First-principles data

RuPtRh$_2$Al$_8$ in No. 12 by PET-OMat-S (machine-learned potential) => minimum optical phonon frequency ω$_{min}$ at the Γ point (imaginary modes negative) 54.66 cm⁻¹
SrAu$_5$ in No. 191, uniaxial strain ∥ [0001]: -1.5% by PET-OMat-S (machine-learned potential) => minimum optical phonon frequency ω$_{min}$ at the Γ point (imaginary modes negative) 35.55 cm⁻¹
Nb2Ti6Si7Ge in Pmmm by PET-MAD-S 1.6 (machine-learned potential) => minimum optical phonon frequency ω$_{min}$ at the Γ point (imaginary modes negative) -76.58 cm⁻¹
Al$_2$GaBNAs$_3$ in No. 38 by SevenNet-0 (machine-learned potential) => minimum optical phonon frequency ω$_{min}$ at the Γ point (imaginary modes negative) 84.23 cm⁻¹
germanium selenide, sheet, in the unit cell of GeS by PBEsol => minimum optical phonon frequency ω$_{min}$ at the Γ point (imaginary modes negative) 70.30 cm⁻¹
LiHNb$_2$O$_6$ in No. 146 by PBE => minimum optical phonon frequency ω$_{min}$ at the Γ point (imaginary modes negative) -1462 cm⁻¹
Li$_2$HfMoO$_6$ in No. 5 by PET-OMAD-S (machine-learned potential) => minimum optical phonon frequency ω$_{min}$ at the Γ point (imaginary modes negative) 71.65 cm⁻¹
InAlN$_2$ in No. 156, +0.8% equibiaxial strain in (0001) by CHGNet 0.3.0+D3(BJ) (machine-learned potential) => minimum optical phonon frequency ω$_{min}$ at the Γ point (imaginary modes negative) 126.5 cm⁻¹
ZrTi$_6$PtSi$_8$ in No. 6 by PET-OMat-S (machine-learned potential) => minimum optical phonon frequency ω$_{min}$ at the Γ point (imaginary modes negative) 49.50 cm⁻¹
P$_2$TaNbO$_8$ in No. 119 by MACE-MPA-0 (machine-learned potential) => minimum optical phonon frequency ω$_{min}$ at the Γ point (imaginary modes negative) -32.13 cm⁻¹
Mn$_2$CoFe in No. 123 by MEAM (force field) => minimum optical phonon frequency ω$_{min}$ at the Γ point (imaginary modes negative) 174.5 cm⁻¹
Mg2AsBr in R3m, at p = 8 GPa by r2SCAN => minimum optical phonon frequency ω$_{min}$ at the Γ point (imaginary modes negative) 59.41 cm⁻¹
KNa$_2$AuO$_2$ in No. 107 by PBE+D3(BJ) (remark: doubtful) => minimum optical phonon frequency ω$_{min}$ at the Γ point (imaginary modes negative) -140.4 cm⁻¹
TiZrO$_4$ in No. 65 by PBEsol (remark: doubtful) => minimum optical phonon frequency ω$_{min}$ at the Γ point (imaginary modes negative) -180.6 cm⁻¹
Mg2GeSiO6 in R3 by rigid-ion Morse (force field) => minimum optical phonon frequency ω$_{min}$ at the Γ point (imaginary modes negative) 200.2 cm⁻¹
Pb$_2$OSe in No. 115 by LDA => minimum optical phonon frequency ω$_{min}$ at the Γ point (imaginary modes negative) -164.1 cm⁻¹
wurtzite gallium phosphide by PBE => minimum optical phonon frequency ω$_{min}$ at the Γ point (imaginary modes negative) 77.18 cm⁻¹
Sn$_6$O in No. 163 by MACE-MPA-0 (machine-learned potential) => minimum optical phonon frequency ω$_{min}$ at the Γ point (imaginary modes negative) -189.2 cm⁻¹
cupric oxide in No. 131, uniaxial strain ∥ [110]: +2% by PET-MAD-S 1.6 (machine-learned potential) => minimum optical phonon frequency ω$_{min}$ at the Γ point (imaginary modes negative) 169.5 cm⁻¹
lithium bismuthate in No. 167, in the unit cell of LiNbO$_3$ by MACE-MPA-0 (machine-learned potential) => minimum optical phonon frequency ω$_{min}$ at the Γ point (imaginary modes negative) -247.0 cm⁻¹
rock-salt niobium carbide, +1.6% equibiaxial strain in (001) by SevenNet-0 (machine-learned potential) => minimum optical phonon frequency ω$_{min}$ at the Γ point (imaginary modes negative) 320.8 cm⁻¹
CdZnSeTe in No. 156, uniaxial strain ∥ [1-100]: -4.5% by Stillinger-Weber (force field) => minimum optical phonon frequency ω$_{min}$ at the Γ point (imaginary modes negative) 67.68 cm⁻¹
wurtzite CdS in P63mc, +1% biaxial strain in the (10-10) plane by PBEsol => minimum optical phonon frequency ω$_{min}$ at the Γ point (imaginary modes negative) 43.60 cm⁻¹
LiMn$_4$O$_8$ in No. 166 by PET-OMat-S (machine-learned potential) => minimum optical phonon frequency ω$_{min}$ at the Γ point (imaginary modes negative) -487.9 cm⁻¹